DFT results

formula & space group & case & theory & remark & result \\
\hline
L12 PtNi3 & Pm-3m & Si substituting for Pt, 1 in 8 & r²SCAN & - & density of states within about 0.4 eV of the Fermi level 1.013 states/eV per atom; spin polarisation near the Fermi level -66.57 %; net spin moment of the cell 20.51 μB; largest spin moment on one atom 0.862 μB \\
WP2 & Cmc21 & Co substituting for W, 1 in 12 & GGA-PBEsol & - & density of states within about 0.4 eV of the Fermi level 0.243 states/eV per atom \\
Ba3ScTi2O9 & P-3m1 & - & PBEsol+U & - & density of states within about 0.4 eV of the Fermi level 0.530 states/eV per atom; spin polarisation near the Fermi level -20.13 %; largest spin moment on one atom 0.123 μB \\
Ba1 Co2 N2 & I4/mcm, No. 140 & - & HSE & - & density of states within about 0.4 eV of the Fermi level 0.164 states/eV per atom \\
C1 Ge1 Si4 Sn2 & Pm, No. 6 & - & LDA & - & density of states within about 0.4 eV of the Fermi level 0.159 states/eV per atom \\
Al1 Mn2 & Fmmm, No. 69 & - & rSCAN & - & density of states within about 0.4 eV of the Fermi level 0.777 states/eV per atom \\
Y2Zn3Ge & Fmmm & - & LDA & - & density of states within about 0.4 eV of the Fermi level 0.536 states/eV per atom \\
Hf3Co2Ga4 & P3 & - & r2SCAN+rVV10 & - & density of states within about 0.4 eV of the Fermi level 0.468 states/eV per atom \\
Nb3Mo3SnGe & R3 & - & HSE12 & - & density of states within about 0.4 eV of the Fermi level 0.291 states/eV per atom \\
Ge3 La1 Os1 & I4mm, No. 107 & tin on the germanium site (Sn$_{\mathrm{Ge}}$) (6-fold site), Sn doping level: 6.67% & HISS & - & density of states within about 0.4 eV of the Fermi level 0.282 states/eV per atom \\
In3Se4 & R-3m & Ca substituting for In (3-fold site), 1 in 12 & TM & doubtful & density of states within about 0.4 eV of the Fermi level 0.180 states/eV per atom \\
Ag1 Pt2 Sc4 Zn1 & R-3m, No. 166 & neutral scandium-on-platinum antisite defect (Sc$_{\mathrm{Pt}}$), 32 atoms/cell & HSE & - & density of states within about 0.4 eV of the Fermi level 0.498 states/eV per atom \\
As3 Sn3 Y10 & P-62m, No. 189 & neutral arsenic-on-tin antisite defect (As$_{\mathrm{Sn}}$), 32 atoms/cell & r²SCAN & - & density of states within about 0.4 eV of the Fermi level 0.672 states/eV per atom \\
Cu2 Ru1 Ta1 & I4/mmm, No. 139 & nickel on the ruthenium site (Ni$_{\mathrm{Ru}}$), 1 of 9 replaced & HSE & - & density of states within about 0.4 eV of the Fermi level 0.272 states/eV per atom \\
Au1 Zn2 Zr1 & F-43m, No. 216 & cadmium on the zinc site (Cd$_{\mathrm{Zn}}$) (next to 4 Au and 4 Zn), 1 of 16 replaced & HSE & - & density of states within about 0.4 eV of the Fermi level 0.290 states/eV per atom \\
MgPd7As2Te2 & I4/mmm & Ge substituting for As, 1 in 4 & r2SCAN+SOC & - & density of states within about 0.4 eV of the Fermi level 0.406 states/eV per atom \\
O4 Sc2 Y1 & Cmcm, No. 63 & nitrogen on the oxygen site (N$_{\mathrm{O}}$) (next to 2 Sc and 2 Y), 1 of 24 replaced & LDA & - & density of states within about 0.4 eV of the Fermi level 0.181 states/eV per atom \\
Ga1 Ni1 Zr1 & P-62m, No. 189 & hafnium on the zirconium site (Hf$_{\mathrm{Zr}}$), 1 of 9 replaced & r²SCAN & - & density of states within about 0.4 eV of the Fermi level 0.426 states/eV per atom \\
As1 Sc2 Se1 & P6$_3$/mmc, No. 194 & - & GGA-PBEsol & - & density of states within about 0.4 eV of the Fermi level 0.416 states/eV per atom; shear modulus (Hill average) 59.30 GPa; Young's modulus (Hill average) 146.1 GPa; elastic constant C11 152.1 GPa; elastic constant C12 51.62 GPa; elastic constant C13 61.72 GPa \\
S1 Sc1 & P6$_3$/mmc, No. 194 & - & r2SCAN-L & - & density of states within about 0.4 eV of the Fermi level 0.598 states/eV per atom \\
Te4 Zr5 & I4/m, No. 87 & - & r2SCAN+SOC & - & density of states within about 0.4 eV of the Fermi level 0.633 states/eV per atom \\
Ag2Cu & P3m1 & - & r2SCAN+D3(BJ)-ATM+SOC & - & density of states within about 0.4 eV of the Fermi level 0.261 states/eV per atom \\
C5 V2 Zr3 & C2/m, No. 12 & neutral carbon-site vacancy (v$_{\mathrm{C}}$) (next to 1 V and 5 Zr), 30 atoms/cell & r²SCAN & - & density of states within about 0.4 eV of the Fermi level 0.367 states/eV per atom \\
ordered Hf$_{0.5}$Ti$_{0.5}$NbGe & Fmm2, No. 42 & - & BEEF-vdW & - & density of states within about 0.4 eV of the Fermi level 0.568 states/eV per atom \\
Au1 C2 Cr4 Ga1 & P-6m2, No. 187 & - & GGA-PBEsol & doubtful: the cells may be in different spin or electronic states, so their differences needn't come from the stated change & density of states within about 0.4 eV of the Fermi level 0.977 states/eV per atom \\
LaIrCoP2 & I-4m2 & As substituting for P, 25% As & LDA & - & density of states within about 0.4 eV of the Fermi level 0.707 states/eV per atom \\
Nb2 Sn3 Zr3 & P6$_3$/mcm, No. 193 & - & HSE & - & density of states within about 0.4 eV of the Fermi level 0.514 states/eV per atom \\
Zr2PbO2 & I4/mmm & - & GGA-PBEsol & - & density of states within about 0.4 eV of the Fermi level 0.461 states/eV per atom \\
C3 Ti2 Zr1 & I4/mmm, No. 139 & silicon on the carbon site (Si$_{\mathrm{C}}$) (next to 2 Ti and 4 Zr), 1 of 15 replaced & r²SCAN & - & density of states within about 0.4 eV of the Fermi level 0.154 states/eV per atom \\
C1 N4 Nb2 Ta3 & P3m1, No. 156 & - & rSCAN & - & density of states within about 0.4 eV of the Fermi level 0.303 states/eV per atom \\
Ba2 O6 Ta1 Ti1 & Fm-3m, No. 225 & hafnium on the tantalum site (Hf$_{\mathrm{Ta}}$), 1 of 4 replaced & GGA-PBEsol & - & density of states within about 0.4 eV of the Fermi level 0.197 states/eV per atom \\
Heusler MnCo$_2$Ge & - & molybdenum on the germanium site (Mo$_{\mathrm{Ge}}$), 1 of 8 replaced & r²SCAN & - & density of states within about 0.4 eV of the Fermi level 0.331 states/eV per atom; spin polarisation near the Fermi level 65.74 %; net spin moment of the cell 42 μB; largest spin moment on one atom 3.392 μB \\